First-principles data

Q: What does HISS give for a Se(O) center in monoclinic hafnium dioxide (O site type: 3 × Hf at mean 2.08 Å, spin polarization 0 μB at q = +4 and 1 μB at q = +3, metastable minimum used for q = +4) (remark: it has rearranged away from the named sites; one charge is never the lowest (negative U))?
A: The ΔQ (+4/+3) is 4.96 amu^½ Å and the maximum ionic displacement between the +4 and +3 charge states is 0.51 Å.

Task: estimate the DD-r2SCAN result for a vacancy of Ga in wurtzite GaN (space group P63mc) (net spin 0 μB at charge +1 and 1 μB at charge 0, in a metastable form at charge 0) (remark: the spin is unsure; may be a broken-symmetry spin state).
Answer: ΔQ (+1/0) 1.92 amu^½ Å and maximum ionic displacement between the +1 and 0 charge states 0.19 Å

Task: estimate the hybrid DFT (HSE06) result for a Ru(Al) center in alpha-aluminium oxide (M_tot = 1 μ_B at q = 0, M_tot = 0 μ_B at q = -1).
Answer: ΔQ (0/-1) 1.02 amu^½ Å and maximum ionic displacement between the 0 and -1 charge states 0.07 Å

Q: What does DD-r2SCAN give for a Fe(i) center in diamond cubic elemental silicon (space group Fd-3m) (M_tot = 3 μ_B at q = +1, M_tot = 2 μ_B at q = 0) (remark: this level is far from its measurements)?
A: The ΔQ (+1/0) is 1.11 amu^½ Å and the maximum ionic displacement between the +1 and 0 charge states is 0.10 Å.

Task: estimate the DD-r2SCAN result for a P(Si) center in beta-trisilicon tetranitride (M_tot = 0 μ_B at q = -1, M_tot = 1 μ_B at q = -2) (remark: it has rearranged away from the named sites; one charge is never the lowest (negative U)).
Answer: ΔQ (-1/-2) 2.93 amu^½ Å and maximum ionic displacement between the -1 and -2 charge states 0.44 Å

Q: What does hybrid DFT (HSE06) give for a C(O) center in beta-gallia (space group C2/m) (O site type: 4 × Ga at mean 2.01 Å, spin polarization 1 μB at q = -1 and 0 μB at q = -2, metastable minimum used for q = -1)?
A: The ΔQ (-1/-2) is 2.20 amu^½ Å and the maximum ionic displacement between the -1 and -2 charge states is 0.12 Å.

Task: estimate the hybrid DFT (HSE06) result for a Fe(i) center in alpha-quartz silicon dioxide (spin-polarized, total moment 3 μB at charge state -1 and 2 μB at charge state -2, not the lowest-energy structure but a metastable one at charge state -1).
Answer: ΔQ (-1/-2) 5.01 amu^½ Å and maximum ionic displacement between the -1 and -2 charge states 0.50 Å

Q: What does DD-r2SCAN give for Ag on Si's site in 4H-SiC (space group P63mc) (on the hexagonal site of Si, net spin 3 μB at charge 0 and 2 μB at charge -1) (remark: the spin is unsure)?
A: The ΔQ (0/-1) is 0.76 amu^½ Å and the maximum ionic displacement between the 0 and -1 charge states is 0.04 Å.

Q: What does DFT (r2SCAN) give for an Os(Ga) center in indium gallium zinc oxide (space group P2/m) (cation-ordered structure, total magnetic moment 2 μB for q = +3 and 1 μB for q = +2)?
A: The ΔQ (+3/+2) is 2.51 amu^½ Å and the maximum ionic displacement between the +3 and +2 charge states is 0.22 Å.